{"formula": "O vacancy near the interface of amorphous Al2O3 on single-layer WSe2", "case": "z = 1.7 Å into a-Al2O3 (z = 0 at interface 1), bonding neighbors: 3 Al", "xc": "HISS", "remark": "one site in one model; not converged with the cell's size; a lower structure may be missing; the same calculation in HSE06 missed its lab check", "+2/0 transition energy above the valence-band top of single-layer WSe2 [eV]": 0.23}
{"formula": "extra hydrogen atom in an interstitial position near the boundary between HfO2 (amorphous) and WSe2 (monolayer)", "case": "on the a-HfO2 side, 5.3 Å from interface 1, bonds: 1 O at charge +1, 3 Hf at charge -1", "xc": "TASK", "remark": "one site in one model; its depth differs with its charge; the same calculation in HSE06 missed its lab check", "+1/-1 transition energy above the valence-band top of single-layer WSe2 [eV]": 1.32}